At the GGA-PBEsol level, NiCuO4 in Imma shows an enthalpy of formation of -0.43 eV per atom.
At the GGA-PBEsol level, a neutral vacancy on the Sr sublattice (next to 6 Sn) in SnInSr in P6₃/mmc, #194 (vs. pure elements, 36 atoms/cell) shows a formation enthalpy of 2.66 eV.
According to GGA-PBEsol, Ni₂LaSiGe in Fmm2, #42 (remark: doubtful) has a density of states within about 0.4 eV of the Fermi energy of 0.731 states/eV per atom.
At the PET-OMAD-S+D3(BJ) (machine-learned potential) level, Hf4TiS10 in C2/m shows a B0 of 50 GPa.